Task: estimate the mTASK result for Zn2Si2P3Sb (space group C2).
Answer: hole eff. mass (directional harmonic avg.) 0.260 m₀

Task: estimate the HISS result for Be4CsP3 (space group P4/mmm) (at 4 GPa).
Answer: theoretical minimum direct band gap 1.692 eV

Task: estimate the DD-r2SCANH result for FrInO2 (space group I-42d) (-1% uniaxial strain along [100]).
Answer: theoretical band-gap energy 4.32 eV

Q: What does PBEsol give for PbSi4C (space group Imm2) (-1.2% uniaxial strain along [010])?
A: The average DOS within approximately ±0.2 eV of the Fermi level is 0.284 states/eV per atom, the energy difference ΔE with respect to the unstrained lattice is 1.106 meV/atom and the uniaxial stress σ (positive in tension) is -1.463 GPa.

Q: What does LDA give for Sr2Au2ZnSi5 (space group Amm2) (+0.5% uniaxial strain along [100])?
A: The average DOS within approximately ±0.2 eV of the Fermi level is 0.356 states/eV per atom, the energy difference ΔE with respect to the unstrained lattice is 0.085 meV/atom and the uniaxial stress σ (positive in tension) is 0.376 GPa.

Task: estimate the r2SCAN+D3(BJ) result for ordered Ti0.25Zr0.75S0.25Se1.75 (space group P3m1).
Answer: heat of formation -1.53 eV/atom

Q: What does HLE16 give for ordered Sn0.5Ge1.5O3 (space group R3)?
A: The hole eff. mass (directional harmonic avg.) is 1.139 m₀.

Task: estimate the PBEsol result for Zn2MgRb2Se4 (space group C2/m).
Answer: static dielectric constant κ 14.5

Task: estimate the HSE03 result for CuCo2Nb (space group Fm-3m) (on the lattice of NbCo2Al).
Answer: average DOS within approximately ±0.2 eV of the Fermi level 0.444 states/eV per atom, spin polarisation near the Fermi level -8.77 % and largest on-site spin moment 1.970 μB

Task: estimate the PBEsol+DMFT result for Sn2V2Y (space group I4/mmm).
Answer: largest paramagnetic-state d-shell local moment at long times 0.384 μB, maximum instantaneous local moment of a d shell 2.028 μB and quasiparticle mass enhancement 1.409

Q: What does r2SCAN give for V3Mo5 (space group P4/mmm) (at 8 GPa)?
A: The ΔV/V is -3.017 %.

Task: estimate the HSE06 result for Al3As2Sb (space group P31m).
Answer: theoretical minimum direct band gap 1.581 eV

Q: What does PET-OMAD-S (machine-learned potential) give for SnRhTa (space group F-43m) (remark: without LO-TO splitting)?
A: The maximum zone-center phonon frequency (no LO-TO splitting) is 229 1/cm.

Q: What does PET-OMat-S (machine-learned potential) give for CuAg3La2 (space group Cm)?
A: The bulk modulus B is 58 GPa.

Q: What does r2SCAN give for ordered Ca2NCl0.5I0.5 (space group P-6m2) (-2% uniaxial strain along [11-20])?
A: The mean atomic volume is 20.6 A^3/atom.

Task: estimate the HSE06 result for PtCuIr2 (space group Fm-3m).
Answer: heat of formation 0.36 eV/atom